r2SCAN+rVV10 run on BiIrTe (space group P21/c) finished: ε′(633 nm) = 19, dielectric loss factor ε″ at 633 nm wavelength = 22
r²SCAN run on RhPt2Zn4 (space group I4/mmm) finished: ε′(633 nm) = -3.6, dielectric loss factor ε″ at 633 nm wavelength = 21
r²SCAN run on Ca2Ir2Zn3Ga (space group Cm) finished: ε′(633 nm) = -9.8, dielectric loss factor ε″ at 633 nm wavelength = 23
r²SCAN run on Fe3Co4Ir (space group P4/mmm) finished: ε′(633 nm) = -3.2, dielectric loss factor ε″ at 633 nm wavelength = 23
r²SCAN run on YTa2Al4 (space group I4/mmm) finished: ε′(633 nm) = 6.6, dielectric loss factor ε″ at 633 nm wavelength = 20
r²SCAN run on TmPdGa (space group Pnma) finished: ε′(633 nm) = -6.3, dielectric loss factor ε″ at 633 nm wavelength = 15
r²SCAN run on Ni5CuSi3 (space group P6_3/mcm) finished: ε′(633 nm) = -0.58, dielectric loss factor ε″ at 633 nm wavelength = 12
r²SCAN run on CaY2Pd9 (space group P4/mmm) finished: ε′(633 nm) = 9.8, dielectric loss factor ε″ at 633 nm wavelength = 13
r²SCAN run on Ti6AuAs2 (space group P-62m) finished: ε′(633 nm) = -3.2, dielectric loss factor ε″ at 633 nm wavelength = 22
r²SCAN run on LaAu4Ga (space group Cmcm) finished: ε′(633 nm) = -11, dielectric loss factor ε″ at 633 nm wavelength = 15
r²SCAN run on CaInSn2 (space group P4/mmm) finished: ε′(633 nm) = -22, dielectric loss factor ε″ at 633 nm wavelength = 18
r²SCAN run on Sc3Ge7 (space group Cmmm) finished: ε′(633 nm) = -11, dielectric loss factor ε″ at 633 nm wavelength = 32
r²SCAN run on SnRuS (space group P2_1/c) finished: ε′(633 nm) = 11, dielectric loss factor ε″ at 633 nm wavelength = 14
r²SCAN run on La3ZnSn (space group C2/m) finished: ε′(633 nm) = -2.5, dielectric loss factor ε″ at 633 nm wavelength = 22
r²SCAN run on Nb4AlC2As (space group P-6m2) finished: ε′(633 nm) = 6.1, dielectric loss factor ε″ at 633 nm wavelength = 23
r²SCAN run on Hf4C2SbP (space group P-6m2) finished: ε′(633 nm) = -0.46, dielectric loss factor ε″ at 633 nm wavelength = 18
r²SCAN run on Ca2Ir3Ga (space group R-3m) finished: ε′(633 nm) = -8.1, dielectric loss factor ε″ at 633 nm wavelength = 23
r²SCAN run on Sc3Pt2Ga (space group P4/mmm) finished: ε′(633 nm) = -4.7, dielectric loss factor ε″ at 633 nm wavelength = 13
r²SCAN run on Y3ZnC (space group Pm-3m) finished: ε′(633 nm) = 11, dielectric loss factor ε″ at 633 nm wavelength = 11
r²SCAN run on eta-Ti4Zn2N finished: ε′(633 nm) = 4.9, dielectric loss factor ε″ at 633 nm wavelength = 20
r²SCAN run on CaLaMg4Ir2 (space group Amm2) finished: ε′(633 nm) = -2.1, dielectric loss factor ε″ at 633 nm wavelength = 15
r²SCAN run on Sc5RuZn4 (space group P4/mmm) finished: ε′(633 nm) = 1.1, dielectric loss factor ε″ at 633 nm wavelength = 16
r²SCAN run on Sc2MgHfRh4 (space group R-3m) finished: ε′(633 nm) = -5.0, dielectric loss factor ε″ at 633 nm wavelength = 12
r²SCAN run on Ag8Au2Zn (space group C2/m) finished: ε′(633 nm) = -18, dielectric loss factor ε″ at 633 nm wavelength = 2.4